First-principles data

Crystal; Space group; System; Theory; Surface energy γ [J m-2]
Pd2NiTe2; Ibam; (010) surface, 5.6 Å film; GGA-PBEsol; 0.4